Simulation summary

Q: What does revPBE+D3(BJ) give for a Bi-on-S substitution (Bi_S) (3-fold site) in Sb₂S₃ in C2/m, #12 (1/18 substitution) (remark: doubtful: it includes the strain energy of another functional's geometry)?
A: The substitution energy is 1.27 eV.

Task: estimate the PET-OMat-S (machine-learned potential) result for a Hf-on-Sc substitution (Hf_Sc) in C15 ScAl₂ (1/8 substitution).
Answer: substitution energy 0.23 eV

Q: What does DFT (PBEsol) give for a Sb-on-Hf substitution (Sb_Hf) in a sheet of ordered Hf₀.₅Ti₀.₅Se₂ (1/6 substitution)?
A: The substitution energy is 3.72 eV.

Q: What does r²SCAN+rVV10 give for a Sn-on-P substitution (Sn_P) in Au₂PbP₂ in Cmcm, #63 (1/12 substitution) (remark: doubtful: it includes the strain energy of another functional's geometry)?
A: The substitution energy is 1.00 eV.

Task: estimate the SevenNet-0+D3(BJ) (machine-learned potential) result for a Ge-on-Sb substitution (Ge_Sb) (next to 4 Al) in GaAl₂Sb₃ in I4̄m2, #119 (1/15 substitution).
Answer: substitution energy 0.29 eV

Q: What does DFT-LDA give for O substituting for P (next to 3 Al and 1 Ga) in GaAlP2 in P3m1 (1 in 18) (remark: doubtful: it includes the strain energy of another functional's geometry)?
A: The substitution energy is -1.98 eV.

Task: estimate the r²SCAN+D3(BJ)-ATM result for a Sn-on-Bi substitution (Sn_Bi) in tetragonal Bi₂Pd (1-in-18 doping, with -1.2% equibiaxial strain parallel to (001)).
Answer: substitution energy -0.16 eV

Task: estimate the SevenNet-l3i5 (machine-learned potential) result for a Zn-on-Ga substitution (Zn_Ga) (next to 4 Sb) in Ga₃AsSb₂ in P3m1, #156 (1/12 substitution).
Answer: substitution energy 0.01 eV

Task: estimate the DFT (PBE) result for a Pd-on-Co substitution (Pd_Co) in MnFe₆Co in P4/mmm, #123 (1/4 substitution).
Answer: substitution energy 0.63 eV

Task: estimate the DFT (PBE) result for As substituting for Se (site 2 of 2) in SnSSe in C2 (1 in 8).
Answer: substitution energy 1.61 eV

Q: What does PET-OMat-S (machine-learned potential) give for a Cd-on-Al substitution (Cd_Al) in In₂Ga₃AlN₆ in P3m1, #156 (1/4 substitution)?
A: The substitution energy is 4.36 eV.

Q: What does DFT (PBEsol) give for a N-on-Ge substitution (N_Ge) in ordered Si₀.₅Ge₀.₅ in P6̄m2, #187 (1-in-18 doping, with +0.8% equibiaxial strain parallel to (0001))?
A: The substitution energy is 1.60 eV.

Q: What does DFT-LDA give for an As-on-Te substitution (As_Te) in PbSnSTe in R3m, #160 (1/7 substitution) (remark: doubtful)?
A: The substitution energy is 0.49 eV.

Q: What does DFT (PBEsol) give for a Si-on-Ga substitution (Si_Ga) in ordered Ga₀.₅In₁.₅O₃ in R3, #146 (1/4 substitution)?
A: The substitution energy is -1.35 eV.

Q: What does DFT-LDA give for a Se-on-Te substitution (Se_Te) in LiSbTe₂ in P4̄2₁m, #113 (1/16 substitution) (remark: doubtful: it includes the strain energy of another functional's geometry)?
A: The substitution energy is -0.42 eV.

Q: What does DFT (PBE) give for an As-on-Ge substitution (As_Ge) in ordered Ge₀.₁₂₅Si₀.₈₇₅ in R3m, #160 (in-plane biaxial strain of +1%, (0001) orientation (pseudocubic {111}), 1-in-4 substitution) (remark: doubtful: it includes the strain energy of another functional's geometry)?
A: The substitution energy is 0.43 eV.

Task: estimate the MACE-MPA-0 (machine-learned potential) result for an I-on-Te substitution (I_Te) (site 2 of 2) in Ba₂GeSe₂Te₂ in P2₁/m, #11 (1/8 substitution).
Answer: substitution energy -0.46 eV

Task: estimate the revPBE+D3(BJ) result for a Ge-on-As substitution (Ge_As) (site 2 of 3) in In₃Ga₂AlAs₆ in P4̄m2, #115 (1/12 substitution) (remark: doubtful: it includes the strain energy of another functional's geometry).
Answer: substitution energy 1.07 eV

Q: What does MACE-MPA-0 (machine-learned potential) give for an Ir-on-Ni substitution (Ir_Ni) in C15 HfNi₂ in Fd3̄m, #227 (1/16 substitution)?
A: The substitution energy is -0.73 eV.

Q: What does DFT (PBEsol) give for a Ca-on-La substitution (Ca_La) in LaRu₃Si₂ in P6/mmm, #191 (1/6 substitution) (remark: doubtful: the cells may differ in a second way, such as a distortion that only some of them made, so their differences needn't come from the stated change)?
A: The substitution energy is 0.62 eV.

Q: What does DFT-LDA give for a vanadium-on-W substitution in WSnS₂Se₂ in P3m1, #156 (1/4 substitution) (remark: doubtful: it includes the strain energy of another functional's geometry)?
A: The substitution energy is -0.79 eV.

Task: estimate the DFT-LDA result for a Si-on-Sb substitution (Si_Sb) in GaAlSbBi in R3m, #160 (1/7 substitution) (remark: doubtful).
Answer: substitution energy 0.66 eV

Q: What does DFT (r2SCAN) give for a Zn-on-In substitution (Zn_In) in InI in C2/c, #15 (1/14 substitution)?
A: The substitution energy is 1.46 eV.

Q: What does DFT (PBE) give for a Ni-on-Pt substitution (Ni_Pt) (next to 2 Li and 10 Pt) in LiPt₇ in Fm3̄m, #225 (1/28 substitution)?
A: The substitution energy is 0.17 eV.